Computed values

With r²SCAN-D4//ωB97X-D3(BJ), we obtain for gaseous P(NMe2)2 (name: bis(dimethylamido)phosphorus) (remark: not checked against measurements) a vertical IP of 6.07 eV, an adiabatic ionization energy of 5.54 eV, an adiabatic electron affinity (AEA) of 0.49 eV and a vertical detachment energy (VDE) of the anion of 0.91 eV.
With B2GP-PLYP-D3(BJ)//ωB97X-D3(BJ), we obtain for gaseous Ru(EtCp)(CO) (name: carbonyl(ethylcyclopentadienyl)ruthenium) (remark: not checked against measurements) a vertical IP of 6.34 eV, an adiabatic ionization energy of 6.17 eV, a vertical EA of 1.07 eV and an adiabatic electron affinity (AEA) of 1.35 eV.
With ωB97M-V//ωB97X-D3(BJ), we obtain for gaseous Si(allyl)Cl3 (name: (allyl)trichlorosilane) (remark: not checked against measurements) a vertical IP of 9.73 eV, an adiabatic ionization energy of 9.18 eV, an adiabatic electron affinity (AEA) of 0.35 eV and a vertical detachment energy (VDE) of the anion of 2.54 eV.
Calculations on gaseous SbCl2Br (name: bromodichloroantimony) with ωB97M-V//ωB97X-D3(BJ) (remark: not checked against measurements) yield a vertical IP of 10.35 eV, an adiabatic ionization energy of 10.08 eV, a vertical EA of 0.53 eV, an adiabatic electron affinity (AEA) of 1.95 eV and a vertical detachment energy (VDE) of the anion of 3.76 eV.